Ge<sub>2</sub>MoF<sub>8</sub> (space group #2) by r2SCAN+U+rVV10 → mean Bader basin volume V<sub>Bader</sub> of Ge 17.1 Å³, mean Bader basin volume V<sub>Bader</sub> of Mo 10.5 Å³, mean Bader basin volume V<sub>Bader</sub> of F 13.9 Å³
La2TiPd3Ge4 (space group P-4m2) by r²SCAN → mean Bader basin volume V<sub>Bader</sub> of La 21.9 Å³, mean Bader basin volume V<sub>Bader</sub> of Ti 12.2 Å³, mean Bader basin volume V<sub>Bader</sub> of Pd 21.0 Å³, mean Bader basin volume V<sub>Bader</sub> of Ge 19.8 Å³